Computed values

Formula  System  Functional  Remark  Result
polar orthorhombic (Pca21) Hf0.5Zr0.5O2 with Al on 3.12% of the cation sites and Ta on 3.12% of the cation sites  stress-free, one quasi-random Hf15Zr15AlTaO64 cell  r²SCAN  -  tr(ε^S)/3 (static, relative) 24.2; long-axis (a) static dielectric constant, strain-clamped 20.5; ε_22^S (static) 26.4; ε_33^S (static, polar axis c) 25.8
Pt⁻ production from gas-phase PtS by electron attachment with S atom loss  -  B2GP-PLYP-D3(BJ)//ωB97X-D3(BJ)  not checked against measurements; includes a large, rough spin-orbit shift  0 K thermochemical threshold energy 2.15 eV
a-HfO2 with a surface OH coverage of 6.7 per nm²  HfCl4 adsorbed on a full inhibitor layer of 2,2,6,6-tetramethyl-3,5-heptanedione (enol) (bound by Hthd + OH* → C11H19O2* + H2O; 1.7 per nm²), 1.19 nm² cell  ωB97M-V//r2SCAN+rVV10  not checked against measurements; one patch of a glass that a learned potential made  adsorption energy for molecular (undissociated) adsorption, negative if favourable -0.54 eV
hydroxylated ZrO2(-111) in the monoclinic phase, with 4.5 bridging OH/nm²  reaction MoCl5 → MoCl4* + Cl* at a full inhibitor layer of (dimethylamino)trimethylsilane (bound by SiMe3(NMe2) + H* → SiC3H9* + C2H7N; 3.0 per nm²), less one molecule per cell,, 1.33 nm² cell, gas at 10 Pa  transition-state theory on HSE06-D3(BJ)//r2SCAN+rVV10  not checked against measurements; other bonds change too; the product can fall back, so it assumes a further step that takes 1 s; with estimated vibrations  base-10 logarithm of the per-site net rate in s⁻¹ at 250 °C, assuming no competing reactions 0.2; base-10 logarithm of the per-site net rate in s⁻¹ at 400 °C, assuming no competing reactions 0.2; base-10 logarithm of the per-site net rate in s⁻¹ at 550 °C, assuming no competing reactions -0.3
InGaZnO4 with an amorphous structure  O atom (bonded to 2 Ga and 2 Zn; to 2 Ga and 1 Zn without the defect; 3.63 Å from the defect) at interstitial H (charge -1; as a hydroxyl; nearest metals Zn at 2.3 Å, In at 2.4 Å, Zn at 2.4 Å, Zn at 2.5 Å and Zn at 2.8 Å)  r²SCAN  such values missed their lab check; a learned potential made the glass; it may ionize in a larger cell; metals trap two of the electrons, and in HSE06 such forms are almost never as stable as charge +1; includes a lasting rearrangement of the glass  ¹⁷O NMR quadrupolar coupling parameter C_Q 5.05 MHz; EFG asymmetry parameter η 0.10
rutile TiO2 codoped with 2 La_Ti and 1 Mo_Ti per 8 f.u.  lowest arrangement found, stress-free, space group P1, the ideal rutile cell's axes a ≤ b, single domain at 0 K and fixed strain  LDA  the same calculation in r2SCAN+rVV10 missed its lab check; the rutile cell is partly reconstructed; the cell is polar, so this may be a frozen ferroelectric's response; undoped rutile TiO2 comes out much too soft  large-signal ε_r (E ∥ b, ±1 MV/cm) 34.7; electric-field-induced polarisation at 1 MV/cm along the stiffer of +b and −b 2.96 μC cm⁻²; charged energy density for a b-axis field of 1 MV/cm with the dielectrically stiffer polarity 1.47 J/cm³; field-induced polarization at 1 MV/cm along b in the softer sense 3.01 μC cm⁻²; stored energy density at 1 MV/cm along the b axis for the softer field polarity 1.49 J/cm³
hydrolytic cleavage of the silicon–nitrogen bond of the SiCN model compound Si(OH)3-NHCH3 by H3O⁺ in aqueous acid  3 further explicit waters, etchant at 1 mol/L, associative path  r2SCAN-D4/SMD//B3LYP-D4  this method missed its lab check; the change with temperature is unreliable; ωB97M-V's Si-N barriers are far below those from measured etch rates  log₁₀(k_TST/s⁻¹) per bond (80 °C, [etchant] = 1 M) 8.3; log₁₀(k_TST/s⁻¹) per bond (160 °C, [etchant] = 1 M) 9.0
gas-phase dissociation Zr(NMe2)(OH) → Zr(OH) + NMe2  -  ωB97M-V//ωB97X-D3(BJ)  not checked against measurements; a ground state's spin is unsure; spin-contaminated  D_0 3.67 eV
vacant Si site on the Hf/Si-terminated (101) facet of Hf2Si (structure type CuAl2)  ideal cut, lowest-energy termination  r²SCAN  not checked against measurements; uses lower magnetic states in which it wasn't relaxed; this ideal face wouldn't be stable in equilibrium  Vineyard attempt frequency across [-1-11] 36 THz; abs(ν‡), imaginary mode at the transition state, across [-1-11] 2.8 THz
added Ru atom in a-MoN  relaxed from the largest voids, mean over sites  r²SCAN  this method missed its lab check; a learned potential made the glass; a lower path may be missing; single hops understate the barrier to diffusion  minimum migration energy for one hop 1.56 eV; solution energy at the saddle point of the lowest-barrier hop, relative to bulk Ru 2.49 eV
oxygen atom replacing tellurium in a free-standing 2H-MoTe2 monolayer  -  HSE06  not checked against measurements  defect formation energy in the neutral charge state, with chemical potentials set by O2 gas and solid Te -1.40 eV
bare Cu(111)  reaction [C4H9O3P]H* + RuO4 → [C4H9O3P]ORuO2(OH)* at a full inhibitor layer of butylphosphonic acid (bound by BuPO3H2 → PC4H10O3* + ½ H2; 5.4 per nm²), 1.48 nm² cell, gas at 10 Pa  transition-state theory on r2SCAN+rVV10  not checked against measurements; the adsorbed precursor is ionized, so this holds only at about one per cell; with estimated vibrations  base-10 logarithm of the per-site net rate in s⁻¹ at 150 °C, assuming no competing reactions -5.9; base-10 logarithm of the per-site net rate in s⁻¹ at 250 °C, assuming no competing reactions -4.7; base-10 logarithm of the per-site net rate in s⁻¹ at 350 °C, assuming no competing reactions -3.9
anatase (TiO2)  N substituting for O (N_O), charge 0, spin 1/2, about C2v symmetry  r2SCAN on HSE06 geometries  this charge is never the stable one  total nitrogen spin population 0.81 electrons; total oxygen spin population 0.23 electrons; total titanium spin population -0.04 electrons
adsorbate-free TiN(100)  ordered monolayer of the thiol C11H24S (R-SH → RS* + ½ H2, R = undecyl), 3.2 molecules per nm², 2 per cell  r2SCAN+rVV10 on rev-vdW-DF2 geometries  not checked against measurements  ΔE_rxn per molecule (vs uncoated surface + gas, negative if favourable) -2.15 eV; work function of the bare surface 2.79 eV
SnI⁻ + F dissociation channel of electron attachment to an isolated SnFI molecule  -  PBE0-D3(BJ)//ωB97X-D3(BJ)  not checked against measurements  0 K thermochemical threshold energy 3.30 eV
P42/nmc tetragonal ZrO2, Pb on 6.25% of cation sites, compensating O vacancies on 3.12% of O sites  stress-free, one quasi-random Zr30Pb2O62 cell  HSE06  the same calculation in r2SCAN+rVV10 missed its lab check; the tetragonal cell is distorted, and is tetragonal only on average  tr(ε^S)/3 (static, relative) 36.4; smallest eigenvalue of the static ε_r tensor at zero strain change 32.5; intermediate principal static κ at fixed strain 32.6; largest eigenvalue of the static dielectric tensor at fixed strain 44.2